Calculated properties

According to r2SCAN+rVV10, wurtzite Al0.75Sc0.25N with Y on 16.7% of the cation sites ((0001) film at +2% biaxial strain, one quasi-random Al28Sc12Y8N48 cell, single domain) (remark: not checked against measurements) has a piezoelectric constant e33 of 3.08 C/m², a piezoelectric constant e31 of -0.71 C/m², a piezoelectric constant e15 of -0.17 C/m² and a substrate-clamped piezoelectric coefficient (e31,f) of -2.98 C/m².
According to r2SCAN+rVV10, AlN in the wurtzite structure with 12.5% Mg and 12.5% Hf cation substitution and with doped and dopant-free cation planes alternating along c (stress-free, Al36Mg6Hf6N48 cell, single domain) (remark: not checked against measurements) has a piezoelectric constant e33 of 1.76 C/m², a piezoelectric constant e31 of -0.60 C/m², a piezoelectric constant e15 of -0.35 C/m² and a substrate-clamped piezoelectric coefficient (e31,f) of -1.32 C/m².
At the PBEsol level, polar orthorhombic (Pca21) Hf0.5Zr0.5O2 with Gd on 6.25% of the cation sites and compensating vacancies on 1.56% of the O sites ((111) film at -2% biaxial strain, one quasi-random Hf15Zr15Gd2O63 cell, single domain, axis 1 the long one and 3 along the polarization as counted from fluorite) (remark: not checked against measurements) shows a piezoelectric constant e33 of -1.78 C/m², a piezoelectric constant e31 of -0.85 C/m², a piezoelectric constant e32 of -1.62 C/m², a piezoelectric constant e15 of -0.10 C/m² and a piezoelectric constant e24 of 0.79 C/m².
At the r2SCAN+rVV10 level, Li/Sc co-substituted wurtzite ZnO with cation-site fractions of 16.7% Li and 16.7% Sc (stress-free, one quasi-random Zn32Li8Sc8O48 cell, single domain) (remark: not checked against measurements) shows a piezoelectric constant e33 of 2.29 C/m², a piezoelectric constant e31 of -0.60 C/m², a piezoelectric constant e15 of -0.42 C/m² and a substrate-clamped piezoelectric coefficient (e31,f) of -2.33 C/m².
At the r²SCAN level, wurtzite GaN with Lu on 16.7% of the cation sites (stress-free, one quasi-random Ga40Lu8N48 cell, single domain) (remark: not checked against measurements) shows a piezoelectric constant e33 of 1.19 C/m², a piezoelectric constant e31 of -0.48 C/m², a piezoelectric constant e15 of -0.28 C/m² and a substrate-clamped piezoelectric coefficient (e31,f) of -0.94 C/m².
According to r²SCAN, polar orthorhombic HfO2 (space group Pca2₁) ((111) film at -1% biaxial strain, single domain, axis 1 the long one and 3 along the polarization as counted from fluorite) (remark: not checked against measurements) has a piezoelectric constant e33 of -1.38 C/m², a piezoelectric constant e31 of -1.53 C/m², a piezoelectric constant e32 of -1.45 C/m², a piezoelectric constant e15 of -0.22 C/m² and a piezoelectric constant e24 of 0.66 C/m².
According to r2SCAN+rVV10, polar orthorhombic HfO2 (space group 29) with cation-site Ca at 3.12% and compensating O vacancies on 1.56% of the O sublattice ((111) film at -2% biaxial strain, one quasi-random Hf31CaO63 cell, single domain, axis 1 the long one and 3 along the polarization as counted from fluorite) (remark: not checked against measurements) has a piezoelectric constant e33 of -1.69 C/m², a piezoelectric constant e31 of -1.05 C/m², a piezoelectric constant e32 of -1.55 C/m², a piezoelectric constant e15 of -0.11 C/m² and a piezoelectric constant e24 of 0.62 C/m².
According to r²SCAN, Sr/Ti co-substituted wurtzite AlN with cation-site fractions of 4.17% Sr and 4.17% Ti (stress-free, one quasi-random Al44Sr2Ti2N48 cell, single domain) (remark: not checked against measurements) has a piezoelectric constant e33 of 1.58 C/m², a piezoelectric constant e31 of -0.51 C/m², a piezoelectric constant e15 of -0.32 C/m² and a substrate-clamped piezoelectric coefficient (e31,f) of -1.03 C/m².
According to r2SCAN+rVV10, polar orthorhombic (Pca21) ZrO2 with Sr on 6.25% of the cation sites and compensating vacancies on 3.12% of the O sites ((001) film at -2% biaxial strain, one quasi-random Zr30Sr2O62 cell, single domain, axis 1 the long one and 3 along the polarization as counted from fluorite) (remark: not checked against measurements; functionals disagree widely) has a piezoelectric constant e33 of -1.14 C/m².
At the PBEsol level, charge-compensated Y/Sc co-doped polar orthorhombic HfO2 (Pca2_1) with Y on 6.25% and Sc on 6.25% of cation sites and vacancies on 3.12% of O sites (stress-free, one quasi-random Hf28Y2Sc2O62 cell, single domain, axis 1 the long one and 3 along the polarization as counted from fluorite) (remark: not checked against measurements) shows a piezoelectric constant e33 of -1.00 C/m², a piezoelectric constant e31 of -0.88 C/m², a piezoelectric constant e32 of -1.16 C/m², a piezoelectric constant e15 of -0.04 C/m² and a piezoelectric constant e24 of 0.62 C/m².
At the r2SCAN+rVV10 level, Ca/Si co-substituted wurtzite AlN with cation-site fractions of 8.33% Ca and 8.33% Si ((0001) film at -3% biaxial strain, one quasi-random Al40Ca4Si4N48 cell, single domain) (remark: not checked against measurements) shows a piezoelectric constant e33 of 0.95 C/m², a piezoelectric constant e31 of -0.66 C/m², a piezoelectric constant e15 of -0.62 C/m² and a substrate-clamped piezoelectric coefficient (e31,f) of -0.94 C/m².
At the r²SCAN level, Zn/Hf co-substituted wurtzite AlN with cation-site fractions of 16.7% Zn and 16.7% Hf ((0001) film at -1% biaxial strain, one quasi-random Al32Zn8Hf8N48 cell, single domain) (remark: not checked against measurements) shows a piezoelectric constant e33 of 1.77 C/m², a piezoelectric constant e31 of -0.68 C/m², a piezoelectric constant e15 of -0.36 C/m² and a substrate-clamped piezoelectric coefficient (e31,f) of -1.43 C/m².
According to HSE06, HfO2 (polar orthorhombic, Pca2_1) with Zr on 75% of cation sites, dopants filling adjacent cation planes in turn, the planes perpendicular to the orthorhombic c axis of the polar phase (stress-free, Zr24Hf8O64 cell, single domain, axis 1 the long one and 3 along the polarization as counted from fluorite) (remark: not checked against measurements) has a piezoelectric constant e33 of -1.38 C/m², a piezoelectric constant e31 of -1.96 C/m², a piezoelectric constant e32 of -1.68 C/m², a piezoelectric constant e15 of -0.32 C/m² and a piezoelectric constant e24 of 0.62 C/m².
According to PBEsol, polar orthorhombic Hf0.5Zr0.5O2 (space group Pca2₁) ((001) film at 0% biaxial strain, one quasi-random Hf16Zr16O64 cell, single domain, axis 1 the long one and 3 along the polarization as counted from fluorite) (remark: not checked against measurements) has a piezoelectric constant e33 of -1.44 C/m², a piezoelectric constant e31 of -1.54 C/m², a piezoelectric constant e32 of -1.58 C/m², a piezoelectric constant e15 of -0.24 C/m² and a piezoelectric constant e24 of 0.73 C/m².
At the r²SCAN level, polar orthorhombic (Pca21) HfO2 with Ti on 6.25% of the cation sites ((111) film at -1% biaxial strain, one quasi-random Hf30Ti2O64 cell, single domain, axis 1 the long one and 3 along the polarization as counted from fluorite) (remark: not checked against measurements) shows a piezoelectric constant e33 of -1.49 C/m², a piezoelectric constant e31 of -2.04 C/m², a piezoelectric constant e32 of -1.70 C/m², a piezoelectric constant e15 of -0.36 C/m² and a piezoelectric constant e24 of 0.68 C/m².
According to r2SCAN+rVV10, wurtzite ZnO containing 33.3 at.% magnesium relative to total cations ((0001) film at +1% biaxial strain, one quasi-random Zn32Mg16O48 cell, single domain) (remark: not checked against measurements) has a piezoelectric constant e33 of 1.64 C/m², a piezoelectric constant e31 of -0.61 C/m², a piezoelectric constant e15 of -0.44 C/m² and a substrate-clamped piezoelectric coefficient (e31,f) of -1.63 C/m².